Simulation summary

Calculations on a sheet of HfTe2 [P-3m1] (4 layers) with PBE+D3(BJ) yield a cleavage energy of 0.55 J m⁻².

With PBE+D3(BJ), we obtain for a sheet of Sn3SSe5 [R3] (1 layer) a cleavage energy of 0.35 J m⁻².

With PET-OMAD-S+D3(BJ) (machine-learned potential), we obtain for a sheet of gamma-GaSe [R3m] (3 layers) a cleavage energy of 0.48 J m⁻².

With r2SCAN+rVV10, we obtain for a two-dimensional structure of rhombohedral GeBi2Te4 [R3m, #160] (2-layer stack) a cleavage energy of 0.35 J m⁻².

With PBE+D3(BJ), we obtain for a two-dimensional structure of orthorhombic MgAu2SiS4 [Pmn21, #31] (number of layers: 1) a cleavage energy of 0.46 J m⁻².

Calculations on a two-dimensional structure of orthorhombic GaTeCl [Pnnm, #58] (number of layers: 1) with r2SCAN+D3(BJ) yield a cleavage energy of 0.24 J m⁻².

Calculations on a two-dimensional structure of trigonal MoSTe [P3m1, #156] (3-layer stack) with PBE+D3(BJ) yield a cleavage energy of 0.76 J m⁻².

Calculations on a sheet of PtSeTe [P3m1] (1 layer) with r2SCAN+D3(BJ)-ATM yield a cleavage energy of 0.41 J m⁻².

Calculations on a sheet of 1T-PtSe2 [P-3m1] (4 layers) with PBE+D3(BJ) yield a cleavage energy of 0.74 J m⁻².

With PBE+D3(BJ), we obtain for a two-dimensional structure of monoclinic TaMoAs2I2 [Cm, #8] (2-layer stack) a cleavage energy of 0.93 J m⁻².

Calculations on a two-dimensional structure of monoclinic silver tetrachloroaluminate [C2/m, #12] (number of layers: 1) with PBE+D3(BJ) yield a cleavage energy of 0.21 J m⁻².

With PBE+D3(BJ), we obtain for a two-dimensional structure of rhombohedral BiInSe3 [R3m, #160] (number of layers: 1) a cleavage energy of 0.39 J m⁻².

With DFT-LDA, we obtain for a sheet of 1T-SnSe2 [P-3m1] (2 layers) a cleavage energy of 0.21 J m⁻².

With MACE-MPA-0+D3(BJ) (machine-learned potential), we obtain for a two-dimensional structure of monoclinic ordered BiSbS0.5Te2.5 [Pm, #6] (2-layer stack) a cleavage energy of 0.42 J m⁻².

Calculations on a sheet of SbAsI6 [R3] (2 layers) with PBE+D3(BJ) yield a cleavage energy of 0.23 J m⁻².

Calculations on a two-dimensional structure of monoclinic ordered Mg0.5Zn0.5Cl2 [P2/m, #10] (number of layers: 1) with PET-MAD-S 1.6+D3(BJ) (machine-learned potential) yield a cleavage energy of 0.22 J m⁻².

Calculations on a two-dimensional structure of monoclinic CuAlI4 [C2/m, #12] (2-layer stack) with PET-OMAD-S+D3(BJ) (machine-learned potential) yield a cleavage energy of 0.47 J m⁻².

With PET-OMat-S+D3(BJ) (machine-learned potential), we obtain for a two-dimensional structure of monoclinic ordered SiAs0.5P0.5 [Cm, #8] (2-layer stack) a cleavage energy of 0.31 J m⁻².

With rev-vdW-DF2, we obtain for a two-dimensional structure of orthorhombic Sn2AsBr [Pmn21, #31] (2-layer stack) a cleavage energy of 0.30 J m⁻².

With PET-OMat-S+D3(BJ) (machine-learned potential), we obtain for a two-dimensional structure of monoclinic Bi3SbTe6 [Cm, #8] (2-layer stack) a cleavage energy of 0.41 J m⁻².

With PBE+D3(BJ), we obtain for a sheet of SnPtS2Se2 [P2/m] (1 layer) a cleavage energy of 0.43 J m⁻².

With PBE+D3(BJ), we obtain for a sheet of VS2 [P-3m1] (4 layers) a cleavage energy of 0.64 J m⁻².

With PBE+D3(BJ), we obtain for a sheet of NiSe [P4/nmm] (2 layers) a cleavage energy of 0.86 J m⁻².

Calculations on a two-dimensional structure of hexagonal molybdenum ditelluride (4-layer stack) with rev-vdW-DF2 yield a cleavage energy of 0.35 J m⁻².